DFT results

When the reaction C2H5S* + H2 → EtSH + H* at a full inhibitor layer of ethanethiol (bound by EtSH → C2H5S* + ½ H2; 6.1 per nm²) on bare W(110) slab (slab cell with a surface area of 1.48 nm²) is calculated with rev-vdW-DF2//r2SCAN+rVV10 (remark: r2SCAN+rVV10 missed its lab check on layers' densities and losses), the ΔEr for non-interacting reactants going to non-interacting products is 1.52 eV. We ran optB88-vdW//r2SCAN+rVV10 on the reaction MoCl5 → MoCl4* + Cl* at a full inhibitor layer of butylphosphonic acid (bound by BuPO3H2 + OH* → PC4H10O3* + H2O; 3.4 per nm²), less one molecule per cell, on a-MoO3 with 4.1 OH/nm² (Mo native oxide model) (slab cell with a surface area of 1.46 nm²) (remark: not checked against measurements; a product has no bond to the surface, and might desorb; a surface atom is drawn up, over an unknown barrier; its electronic state is in doubt; may be too low, as electrons probably enter the slab's coarsely sampled conduction band; one patch of a glass that a learned potential made; the reference layer relaxed to a lower form) and found that its final-state energy with products adsorbed, relative to reactants at infinite separation is -0.80 eV.